Q: What does r2SCAN, from the optical spectrum give for BaGe₂Pt₂ [P4/nmm]?
A: The free-carrier plasma frequency ωp is 4.50 eV.

Q: What does HSE06 give for Li₈O₆Si [Cm]?
A: The formation energy is -2.19 eV atom⁻¹.

Q: What does r²SCAN give for HfO₄Sn [P2₁2₁2]?
A: The average volume per atom is 12.1 Å³/atom.

Q: What does r2SCAN+rVV10 give for Au₂Rb [P6/mmm]?
A: The transparency bandwidth above the lowest plasmon energy is 0.15 eV, the width of the photon-energy interval showing hyperbolic behaviour is 0.76 eV, the CIE 1976 a,b chroma is 3, the CIE L* is 61, the a* is 2 and the b* (yellowness/blueness) is -2.

Q: What does DD-r2SCANH give for KO₃P [Pnma]?
A: The calculated E_gap is 9.74 eV.

Q: What does HSE06 give for Ag₂O₄W [P1]?
A: The calculated E_gap is 3.01 eV.
Experiment gives Ag2O4W (β) an optical gap of 2.93 eV (powder, UV-vis diffuse reflectance).

Q: What does PBEsol give for SrTl₅ [Cmmm] (wavelength: 532, thickness: 10)?
A: The b* (yellowness/blueness) is -2, the CIE 1976 a,b chroma is 3, the α_sol (flat surface) is 22 %, the daylight transmittance at a film thickness of 10 nm is 16 %, the width of the photon-energy interval showing hyperbolic behaviour is 0.00 eV and the absolute reflectance anisotropy between polarizations at 532 nm is 3 points.

Task: estimate the r²SCAN result for Li₄O₅Zn₃ [C2].
Answer: average electron effective mass 0.43 m_e